Calculated properties

[HSE06] 4H-SiC [P63mc], F on C's site, on the 2b site with 4 Si neighbours at a mean 1.88 Å, with the pure elements as reservoirs (remark: not checked against measurements): midgap formation energy = 1.32 eV, q minimizing the formation energy E_f(q) at EF = Eg/2 above the VBM = 1 e, defect formation energy ΔHD,q (q = +3, EF = EV) = -2.69 eV, defect formation energy ΔHD,q (q = +1, EF = EV) = -0.25 eV, defect formation energy ΔHD,q (q = 0, EF = EV) = 2.47 eV, defect formation energy ΔHD,q (q = -1, EF = EV) = 5.46 eV
[scalar-relativistic Hartree-Fock] an isolated pair of neutral Ar and Ni atoms, lowest electronic state found, relative to the separate atoms (remark: not checked against measurements): interatomic potential energy U(r) at r = 1.1 Å = 46.57 eV, interatomic potential energy U(r) at r = 1.2 Å = 32.12 eV, interatomic potential energy U(r) at r = 1.3 Å = 22.56 eV, interatomic potential energy U(r) at r = 1.4 Å = 16.11 eV, interatomic potential energy U(r) at r = 1.5 Å = 11.28 eV, interatomic potential energy U(r) at r = 1.6 Å = 8.111 eV
[rev-vdW-DF2] MeNH2 adsorbed on Ru(0001), with a full layer of H in fcc hollows, adsorbed without dissociation, 0.99/nm²: shortest interfacial N-Ru bond, adsorbate N to substrate Ru = 2.42 Å
[ωB97M-V//ωB97X-D3(BJ)] the gas-phase dissociation Cu(hfac)(vtms)⁺ → Cu(vtms)⁺ (rearranged) + hfac, hfac: hexafluoroacetylacetonato, vtms: vinyltrimethylsilane (remark: not checked against measurements; the double hybrid and the other functionals disagree): E_diss at 0 K = 2.22 eV
[r²SCAN] aluminium (Al) [Fm-3m], F-F pair (F off-centre on a vacant Al site), periodic simulation cell of 108 sites (remark: the two sharing one site, which wasn't tried, may be lower): distance between the two fluorine atoms in the most energetically favorable arrangement found = 2.27 Å
[LAK on r2SCAN geometries] a-InGaZnO (In:Ga:Zn = 3:1:2), O vacancy holding one H (charge 0; as H on metal; the missing O was bonded to 3 In and 1 Ga; nearest metals Zn at 1.7 Å, Ga at 1.8 Å, In at 2.5 Å, Zn at 2.9 Å and Zn at 3.5 Å) (remark: not checked against measurements; a learned potential made the glass; this form is never the stable one in HSE06): rms EPR linewidth ΔB_rms (whole pattern, In, Ga and H hyperfine structure) = 65.9 mT, square root of the second central moment of the full EPR spectrum due to In, Ga and H hyperfine interactions without the nucleus contributing most = 16.6 mT, participation ratio (PR) of the spin density as a fraction of a roughly 170-atom cell = 0.048
[r2SCAN+rVV10] pristine (100) surface of TiN, HfCl4 adsorbed on a full inhibitor layer of butanal (bound by butanal → C4H7O* + ½ H2; 5.6 per nm²), supercell area of 1.78 nm² (remark: not checked against measurements): energy of molecular adsorption, with negative values meaning bound = -0.41 eV
[r²SCAN] near-interfacial oxygen vacancy in the Si4O5N2/Si(001) system, 1.9 Å into the amorphous Si4O5N2 from interface 1, total charge +1, reaction: Si-H-Si → Si-Si + H on a nearby anion (remark: one path at one site in one model; not checked against measurements): activation barrier in the forward direction = 1.87 eV, reverse reaction barrier = 2.33 eV, reaction energy, ΔE = -0.46 eV
[B2GP-PLYP-D3(BJ)//ωB97X-D3(BJ)] gaseous TiCl(OH)2, name: chlorodihydroxotitanium (remark: not checked against measurements; a ground state's spin is unsure): adiabatic electron affinity = 0.58 eV, vertical photodetachment energy of the anion = 1.18 eV
[LAK on r2SCAN geometries] a-InGaZnO (In:Ga:Zn = 5:1:3), In atom (neighbours O at 2.07, 2.17, 2.17, 2.17 and 2.29 Å; nearest metal Zn at 3.19 Å; 4.63 Å from the defect) at an O vacancy (charge +1; the missing O was bonded to 4 In; nearest metals In at 2.0 Å, In at 2.4 Å, In at 2.6 Å, In at 2.6 Å and Zn at 3.3 Å) (remark: a learned potential made the glass; it may ionize in a larger cell): site-projected s spin magnetisation (PAW sphere) = 0.004 electrons, p-orbital spin population in the atom's PAW sphere = 0.003 electrons, d component of the site-projected spin magnetisation (PAW sphere) = 0.001 electrons
[transition-state theory on RPBE with r2SCAN+rVV10's prefactor] single Mo adatom at a close-packed step on Mo(110) with In in every other edge site (remark: the same calculation in r2SCAN+rVV10 missed its lab check on barriers; the adatom is metastable, as it's lower once it enters or rearranges the surface; the added element's arrangement is assumed): terrace hopping rate per path at 25 °C = 570 s⁻¹, terrace hopping rate per path at 100 °C = 46000 s⁻¹, terrace hopping rate per path at 250 °C = 7e+06 s⁻¹, terrace hopping rate per path at 400 °C = 1.1e+08 s⁻¹
[r2SCAN on HSE06 geometries] low quartz (silicon(IV) oxide), complex of an Al substitutional on Si and an As substitutional on Si (Al_Si–As_Si), charge -1, spin 1/2, about C1 symmetry, nucleus: Si with 4 O at 1.61 to 1.62 Å, 3.12 Å from the atom with the most spin (remark: this charge is never the stable one): Voronoi spin population of the atom = 0.004 electrons
[r2SCAN with HSE06 band edges] α-beryllium monoxide, P substitutional on O (P_O) (remark: a charge may not be stable; the host's gap may be too narrow; this method missed its lab check): (+2/+1) thermodynamic transition level above the valence band edge = 3.04 eV, (+2/+1) thermodynamic transition level below the conduction band edge = 6.52 eV, (+1/0) thermodynamic transition level above the valence band edge = 3.12 eV, (+1/0) thermodynamic transition level below the conduction band edge = 6.44 eV
[harmonic transition-state theory on optB88-vdW//rev-vdW-DF2] reaction RhCp(CO)2* → RhCp(CO)* + CO* on Si-terminated MnP-type RhSi(011) (axes b < a < c) (remark: the same calculation in rev-vdW-DF2 missed its lab check on barriers; the barrier may be too low, as DFT didn't follow the whole path): 200 °C forward rate constant, log10(k/s⁻¹) = 9.0, 300 °C forward rate constant, log10(k/s⁻¹) = 9.7, 400 °C forward rate constant, log10(k/s⁻¹) = 10.2, log10 of the reverse rate coefficient in s⁻¹ per surface site at 300 °C, for unit coverages of the reacting species = 4.1, common logarithm of the reaction probability per molecule striking the surface from the gas at 300 °C = 0.0
[LDA] monoclinic P21/c HfO2 with 12.5% cation-site La doping and 3.12% of O sites vacant for charge compensation, Hf28La4O62 SQS supercell, one configuration, matched to the polar phase's (001) plane at -2% biaxial strain, own lowest-energy orientation (remark: not checked against measurements): one third of the trace of the static dielectric tensor at fixed strain = 18.6, static ε^S33 in the film frame, long axis along the normal and twofold axis in the plane = 16.5, tr(ε∞)/3 = 4.96, smallest principal value of εr^S (static) = 16.5, intermediate principal clamped static permittivity ε^S = 18.5, largest eigenvalue of the static dielectric tensor at fixed strain = 20.8
[r²SCAN] Mn_Si substitutional defect at the (110) twin boundary in MnP-type NiSi, Si-site substitution at the loosest site, GB area per solute 0.68 nm² (remark: not checked against measurements): segregation energy E_seg (zero: solute substituting in bulk NiSi, negative: bound) = -0.06 eV